formula  system  functional  remark  result
pristine (100) surface of TiN  reaction HfCl4 → HfCl4* (between the inhibitors) at a full inhibitor layer of acetylacetone (enol) (bound by Hacac → C5H7O2* + ½ H2; 3.4 per nm²), less one molecule per cell,, surface cell area 1.78 nm², p = 10 Pa  transition-state theory on optB88-vdW//r²SCAN+rVV10  not checked against measurements; from a constrained structure, not a true saddle; the top may be a constrained point on the way into the layer; with estimated vibrations  log10 of the net rate per site in s⁻¹ at 150 °C, ignoring competing reactions 4.2; log10 of the net rate per site in s⁻¹ at 250 °C, ignoring competing reactions 4.1; log10 of the net rate per site in s⁻¹ at 350 °C, ignoring competing reactions 2.4
gaseous In(NEtMe)3  name: tris(ethylmethylamido)indium  ωB97X-D3(BJ)  -  r(In-N) (center to ligand) 2.024 Å; smallest N–In–N bond angle 110 degrees; max. bond angle N-In-N 130 degrees
180° domain wall on (010) in polar orthorhombic (Pca21) ZrO$_2$  with the tetragonal pattern reversed and the polar layers shifted by half a cell, strained across the polar axis by -3% along a and 0% along b  r²SCAN+rVV10  -  mean Zr bond length in the bulk-like region of a domain 2.146 Å; ⟨d(Zr)⟩ at the DW 2.173 Å
IrSi(011) surface reaction cyclo[CCH$_2$CH$_2$CHCHCH$_2$CH$_2$CH]* → cyclo[CCH$_2$CHCHCHCH$_2$CH$_2$CH]* + H* (silicon termination, unit cell with b < a < c)  -  r²SCAN+rVV10//rev-vdW-DF2  not checked against measurements  reaction energy with each species adsorbed separately 0.10 eV